| Crystal | Symmetry | Method | Result |
|---|---|---|---|
| Ga$_3$Zn$_2$Ag$_7$ | P2/m, #10 | r²SCAN | 450 nm reflectance 75 %; 550 nm reflectance 78 %; 633 nm reflectance 81 %; 650 nm reflectance 82 % |
| Cu$_6$BaP$_4$ | I4/mmm, #139 | r²SCAN | unscreened free-electron (Drude) plasma energy 4.47 eV; lowest bare plasma energy over all polarisations 2.46 eV; lowest plasmon energy 2.21 eV; spectral width of the transmission window above the plasmon 0.00 eV; plasmonic quality factor −ε$_1$/ε$_2$ at 633 nm 2.8; solar absorptivity of the opaque material 39 % |
| Sc$_4$AsPTe$_2$ | P2/m, #10 | r²SCAN | imaginary dielectric function ε$_2$ (interband only) at 3 eV 8.8; imaginary dielectric function ε$_2$ (interband only) at 5 eV 9.1 |
| GaAuMg$_2$Se$_4$ | I$\bar{4}$2m, #121 | r2SCAN+rVV10 | in-plane (ab) electron effective mass 0.15 m_0; effective electron mass in the c direction 0.17 m_0 |
| C$_6$H$_{17}$Ag$_2$N$_3$O$_5$S$_2$ | P2$_1$, #4 | r2SCAN+rVV10 | effective hole mass parallel to b 3.2 m_0 |
| TlScB$_2$O$_6$ | R$\bar{3}$, #148 | HSE | calculated lowest direct bandgap 4.53 eV; calculated band-gap energy (incl. SOC) 4.00 eV; calculated min. direct gap (incl. SOC) 4.54 eV |
| Y5Ge2Bi2 | Cmce | r2SCAN+rVV10 | E$_f$ -1.05 eV/atom |
| FeW$_5$Nb$_6$ | Immm, #71 | r²SCAN | Fe spin moment magnitude (with SOC) 2.15 μB |
| AlRh$_4$Hf$_3$ | P4/mmm, #123 | r²SCAN | absorption cross section per particle volume (C$_{abs}$/V) for a small sphere immersed in water, 400 to 700 nm 14 μm²/μm³; absorption cross section per particle volume (C$_{abs}$/V) for a small sphere immersed in water, 700 to 1350 nm 7.5 μm²/μm³ |
| NiBi$_2$PbO$_6$ | R3, #146 | r2SCAN+U | Pb 6s electron count per atom (filled states) 1.0; mean energy of the filled lead 6s states measured from the valence band edge -7.42 eV; Pb 6p electron count per atom (filled states) 0.9; mean energy of the filled lead 6p states measured from the valence band edge -3.98 eV; Bi 6s electron count per atom (filled states) 1.8; mean energy of the filled bismuth 6s states measured from the valence band edge -8.34 eV |
| Li2Zr(PO4)2 | P-3 | r²SCAN | energy offset between the first and second valence bands 0.00 eV |
| Ni$_4$ZrMg$_3$ | P4/mmm, #123 | r²SCAN | shortest Mg–Ni bond length 2.64 angstrom; shortest Zr–Ni bond length 2.67 angstrom |
| SnCrLiF$_6$ | P312, #149 | r2SCAN+U | site-projected magnetic moment of Cr 2.41 μB |
| Ta$_2$Zr$_2$Pb$_4$O$_{13}$ | P1, #1 | r²SCAN | effective mass of holes at 33° to the ac-plane normal 2.0 m_0; hole effective mass at 40° from the b axis 4.4 m_0; hole eff. mass (10° from a) 6.8 m_0 |
| Ti$_3$SbS$_8$ | R$\bar{3}$m, #166 | r2SCAN+rVV10 | stiffness coefficient c$_{11}$ 143 GPa; stiffness coefficient c$_{12}$ 31.9 GPa; stiffness coefficient c$_{13}$ 10.5 GPa; stiffness coefficient c$_{33}$ 35.0 GPa; stiffness coefficient c$_{44}$ 5.9 GPa; stiffness coefficient c$_{14}$ 1.5 GPa |
| AgSe$_2$ | Pa$\bar{3}$, #205 | r²SCAN | wavelength of the reflectance dip 670 nm; reflectance R(λ$_{dip}$) 10 % |